1. β-Ta2N(0001)/tetragonal CuBSe2(103) interface: r2SCAN+rVV10 (remark: this method failed a lab check: work of separation) ideal work of separation 2.94 J/m2
2. film of largely disordered AlCd on alumina, interfacial oxygen 2 nm⁻²: DFT-r2SCAN (remark: a learned potential made the glass) vacuum work function of the separated metal slab 4.775 eV, unrelaxed interfacial separation energy per unit area 2.330 J/m2
3. c-BN(001)–antimony interface: DFT-r2SCAN specific interface energy γ_i 4.77 J/m2
4. interstitial fluorine atom at the interface of Al0.25Ga0.75N grown on (0001)-oriented GaN, 2D concentration of 2.85×10¹⁴ atoms per cm²: DFT-HSE06 interstitial energy in the GaN interior with respect to the main interface site 0.16 eV, interstitial site energy at the interface, referenced to the main interface site 0.00 eV, interstitial energy in the Al0.25Ga0.75N interior with respect to the main interface site 0.06 eV
5. In on ZnSe(001): r2SCAN with HSE06 band edges (remark: this method failed a lab check: a barrier's change between two contacts on one III–V crystal; this method failed a lab check: a barrier's change between two nitrides or other such compounds on Si or Ge) E_c − E_F at the interface 0.77 eV, E_F − E_v at the interface 1.52 eV [experimental value: In on ZnSe: Schottky barrier for electrons 0.91 eV (300 K, n-type; average where reported values spread)]
6. ErGa2 on 6H-SiC(0001): r2SCAN with HSE06 band edges (remark: this method failed its lab check; 4f levels left out) E_c − E_F at the interface 1.08 eV, E_F − E_v at the interface 1.83 eV
7. orthorhombic zinc silicon nitride (010)/wolframite indium niobate (010) stack: r2SCAN+rVV10 with HSE06 band edges hole barrier from ZnSiN2 into InNbO4 0.96 eV, electron barrier from InNbO4 into ZnSiN2 0.97 eV
8. tetragonal zirconia(001)/cubic scandium oxide (100) interface: r2SCAN+rVV10 ideal work of separation 1.89 J/m2, minimum distance across the interface d_min 2.12 Å, potential step due to the interface dipole 0.49 eV
9. film of Zn3Cd on zirconia: r2SCAN with HSE06 band edges (remark: a learned potential made the glass; doubtful) E_F − E_v at the interface 4.05 eV
10. cubic beryllium sulfide (110)/cubic zirconia(110) interface: r2SCAN+rVV10 ideal work of separation 1.87 J/m2, minimum distance across the interface d_min 1.59 Å, potential step due to the interface dipole 2.59 eV
11. CsCl-type NdZn(100)/perovskite yttrium scandate (100) interface: r2SCAN+rVV10 minimum distance across the interface d_min 2.36 Å, potential step due to the interface dipole 0.55 eV
12. R32 Ga7Te10(01-12) on F-43m CdSe(110): r2SCAN+rVV10 ideal work of separation 0.42 J/m2, minimum distance across the interface d_min 2.44 Å, potential step due to the interface dipole 0.24 eV
13. cubic ScPt(111)/indium monoselenide (0001) (P6_3/mmc) interface: r2SCAN+rVV10 minimum distance across the interface d_min 2.49 Å, potential step due to the interface dipole -2.36 eV
14. interface of gallium arsenide with Al0.75Ga0.25As0.875P0.125 grown on GaAs(001): HSE06+SOC electron barrier from GaAs into Al0.75Ga0.25As0.875P0.125 0.166 eV, hole barrier from GaAs into Al0.75Ga0.25As0.875P0.125 0.483 eV, calculated band gap of GaAs 1.304 eV, calculated band gap of Al0.75Ga0.25As0.875P0.125 1.954 eV
15. P-421c Pd4Se(110) on P-4m2 Si3Ge(112) [diamond structure (110)]: r2SCAN+rVV10 with HSE06 band edges (remark: this method failed a lab check: a barrier's change between two metals on one substrate) E_c − E_F at the interface 0.47 eV, E_F − E_v at the interface 0.36 eV
16. cubic trimolybdenum silicide (110)/cubic zinc selenide (110) interface: r2SCAN+rVV10 with HSE06 band edges (remark: this method failed a lab check: a barrier's change between two metals on one substrate) E_c − E_F at the interface 0.82 eV, E_F − E_v at the interface 1.52 eV
17. Si0.9Ti0.1O1.22N0.52/4H-SiC insulator-semiconductor interface: r2SCAN with hybrid band edges (remark: a learned potential made the glass) hole injection barrier 1.331 eV
18. Nb0.8Y0.2O2.3/4H-SiC insulator-semiconductor interface: r2SCAN with hybrid band edges (remark: a learned potential made the glass; this method failed a lab check: barrier for electrons) electron injection barrier -0.24 eV
19. chalcopyrite silver aluminum telluride (101)/hexagonal Sr3GaN3(10-11) stack: r2SCAN+rVV10 with HSE06 band edges hole barrier from AgAlTe2 into Sr3GaN3 -0.03 eV, electron barrier from Sr3GaN3 into AgAlTe2 0.51 eV
20. tetragonal AlInP2(100) [zincblende (110)]/rhombohedral RbLaS2(10-14) interface: r2SCAN+rVV10 ideal work of separation 0.48 J/m2, minimum distance across the interface d_min 2.31 Å, potential step due to the interface dipole 1.44 eV
21. thallium(0001)/TiSi-ended pentatitanium trisilicide (10−11) stack: r2SCAN+rVV10 ideal work of separation 1.62 J/m2, work of adhesion W_ad (at most 2γ_metal) 0.94 J/m2, angle of contact 0 °, interface spacing 1.67 Å
22. cubic germanium telluride (100)/tetragonal Cu2HgSiTe4(001) interface: r2SCAN+rVV10 ideal work of separation 0.51 J/m2, minimum distance across the interface d_min 2.53 Å, potential step due to the interface dipole -0.05 eV
23. film of crystalline WZrC2 on hafnium oxide, interfacial oxygen 4.5 nm⁻²: DFT-r2SCAN (remark: a learned potential made the glass) vacuum work function of the separated metal slab 4.892 eV
24. Fm-3m VH2(111) on Fm-3m BaF2(111): r2SCAN+rVV10 with HSE06 band edges (remark: this method failed a lab check: a barrier's change between two metals on one substrate) E_c − E_F at the interface 2.92 eV, E_F − E_v at the interface 5.91 eV
25. I-42d CuGaTe2(110) on P-4m2 InGaAs2(112) [zincblende (110)], fit 2: DFT-HSE06 (remark: not checked against measurements) hole barrier from CuGaTe2 into InGaAs2 0.23 eV, electron barrier from InGaAs2 into CuGaTe2 0.85 eV
26. P-1 HfZrO4(001) [baddeleyite (001)] on R-3c Cr2O3(01-12): r2SCAN+rVV10 ideal work of separation 2.74 J/m2, minimum distance across the interface d_min 1.91 Å, potential step due to the interface dipole -0.15 eV
27. cadmium sulfide (0001)–samarium interface: DFT-r2SCAN specific interface energy γ_i -3.96 J/m2
28. trigonal silicon nitride (10-10)/cubic SiC2N4(110) interface: r2SCAN+rVV10 ideal work of separation 0.74 J/m2, minimum distance across the interface d_min 1.72 Å, potential step due to the interface dipole 0.76 eV
29. cadmium sulfide (0001)–ScRh interface: r2SCAN with HSE06 band edges (remark: this method failed its lab check) E_c − E_F at the interface -0.12 eV, E_F − E_v at the interface 2.29 eV
30. orthorhombic titanium digermanide (010)/cubic gallium antimonide (111)A interface: r2SCAN+rVV10 (remark: this method failed a lab check: work of separation) ideal work of separation 1.24 J/m2
31. bcc tungsten(110)/cubic cadmium telluride (110) interface: r2SCAN+rVV10 minimum distance across the interface d_min 2.78 Å, potential step due to the interface dipole 0.93 eV
32. delafossite PtCoO2(0001)/trigonal erbium oxyselenide (0001) interface: r2SCAN+rVV10 with HSE06 band edges (remark: this method failed a lab check: a barrier's change between two metals on one substrate; 4f levels left out) E_c − E_F at the interface 2.24 eV, E_F − E_v at the interface 0.73 eV